Calculated properties

formula, case, functional, remark, computed E_gap (counting any defect levels) [eV]
"layered hexagonal (held flat) AlN with Mg on 12.5% of the cation sites and Hf on 12.5% of the cation sites, with the dopants filling whole columns along c", "stress-free, Al36Mg6Hf6N48 cell", HSE06 on r²SCAN+rVV10 geometries, this method missed its lab check, 3.41
"Al0.75Sc0.25N in the flat-layer P6_3/mmc-type hexagonal structure (planarity imposed), with Ca on 8.33% and Hf on 8.33% of cation sites", "stress-free, one quasi-random Al28Sc12Hf4Ca4N48 cell", r²SCAN+rVV10, the same calculation in HSE06 missed its lab check, 1.76